compound	symmetry	functional	result
Ti2C(100) (Fd-3m) deposited on CuAl2(211) (I4/mcm)	-	r2SCAN+rVV10	ideal work of separation (W_sep) 2.76 J/m2; minimum interfacial distance 1.98 Å; work function of the film minus that of the substrate -0.365 eV
In0.8125Ga0.1875P0.625Sb0.375–In0.4375Al0.5625P0.625Sb0.375 heterointerface, coherently strained to (001)-oriented GaAs0.125Sb0.875	-	HSE06 with spin–orbit coupling	valence band offset E_v(first layer) − E_v(second layer) 0.151 eV; calculated bandgap of the first layer 0.610 eV
BaO(100) (Fm-3m) deposited on SrTiN2(001) (P4/nmm)	-	r2SCAN+rVV10	ideal work of separation (W_sep) 1.41 J/m2; minimum interfacial distance 2.55 Å; dipole-induced potential shift at the interface -0.444 eV
Y2FeC2	C2/m	r2SCAN meta-GGA	V/N 16.0 Å³ per atom